We ran G0W0@r2SCAN on AlS (R3m) and found that its offset of the lowest direct bandgap above the fundamental bandgap in one-shot GW before excitonic corrections is 1.06 eV.

When Ca₂ZnO₃ (Cmc2₁) is calculated with G0W0@r2SCAN, the offset of the lowest direct bandgap above the fundamental bandgap in one-shot GW before excitonic corrections is 0.14 eV.

We ran G0W0@r2SCAN on hexagonal Li2O2 (P63/mmc) and found that its offset of the lowest direct bandgap above the fundamental bandgap in one-shot GW before excitonic corrections is 0.00 eV.

We ran G0W0@r2SCAN on BaSn3O4 (P-62c) and found that its offset of the lowest direct bandgap above the fundamental bandgap in one-shot GW before excitonic corrections is 0.00 eV.

We ran G0W0@r2SCAN on LaAuO3 (Pbcm) and found that its offset of the lowest direct bandgap above the fundamental bandgap in one-shot GW before excitonic corrections is 0.00 eV.

We ran G0W0@r2SCAN on Lu₂Mo₄O₁₅ (P2₁/c) and found that its offset of the lowest direct bandgap above the fundamental bandgap in one-shot GW before excitonic corrections is 0.06 eV.

When Sr₃Ga₃N₅ (P-1) is calculated with G0W0@r2SCAN, the offset of the lowest direct bandgap above the fundamental bandgap in one-shot GW before excitonic corrections is 0.00 eV.

When LaZrSbO6 (P312) is calculated with G0W0@r2SCAN, the offset of the lowest direct bandgap above the fundamental bandgap in one-shot GW before excitonic corrections is 0.03 eV.

When LiCl (P63mc) is calculated with G0W0@r2SCAN, the offset of the lowest direct bandgap above the fundamental bandgap in one-shot GW before excitonic corrections is 0.00 eV.

We ran G0W0@r2SCAN on Sc₂MoO₆ (P321) and found that its offset of the lowest direct bandgap above the fundamental bandgap in one-shot GW before excitonic corrections is 0.12 eV.

We ran G0W0@r2SCAN on CdAl₄Sb₄S (R3m) and found that its offset of the lowest direct bandgap above the fundamental bandgap in one-shot GW before excitonic corrections is 0.00 eV.

When MgAl₂GeN₄ (Pmn2₁) is calculated with G0W0@r2SCAN, the offset of the lowest direct bandgap above the fundamental bandgap in one-shot GW before excitonic corrections is 0.00 eV.